Crystal & Symmetry & System & Functional & Remark & Result \\
\hline
monoclinic ZrTe3 & P21/m, monoclinic & relaxed using the r2SCAN functional, b the shortest axis and c the longest & r2SCAN + SOC & without dispersion, so weakly bound layers or chains may lie too far apart & ρ·λ (constant-MFP model, with ρ taken as 3/Tr σ) 43.7 ×10⁻¹⁶ Ω m² \\
B2 RhAl & Pm-3m & r2SCAN structure & HSE06 & - & ρ₀ × λ, isotropic constant electron mean free path 18.5 ×10⁻¹⁶ Ω m² \\
hexagonal LiHg3 & P63/mmc, hexagonal & relaxed using the r2SCAN functional & r2SCAN + SOC & - & resistivity–mean free path product for transport along a, constant-λ approximation 15.4 ×10⁻¹⁶ Ω m²; ρ₀λ product along c (constant mean free path approximation) 11.0 ×10⁻¹⁶ Ω m²; ρ·λ (constant-MFP model, with ρ taken as 3/Tr σ) 13.6 ×10⁻¹⁶ Ω m² \\
1T-NiTe2 & P-3m1 & r2SCAN structure & r2SCAN & without dispersion, so weakly bound layers or chains may lie too far apart & resistivity–mean free path product for transport along a, constant-λ approximation 14.9 ×10⁻¹⁶ Ω m²; ρ₀λ product along c (constant mean free path approximation) 15.1 ×10⁻¹⁶ Ω m²; ρ·λ (constant-MFP model, with ρ taken as 3/Tr σ) 15.0 ×10⁻¹⁶ Ω m² \\